DFT results

r2SCAN+rVV10//rev-vdW-DF2 predicts that an adlayer of vtms on Al/Cu-terminated θ-CuAl2(101) (1.41 nm² cell, vtms: vinyltrimethylsilane, SiC5H12) (remark: not checked against measurements; the surface itself rearranges; a forced packing, past saturation) has an E_ads per adsorbate at 4.3 nm⁻² (average, negative = bound) of -0.18 eV.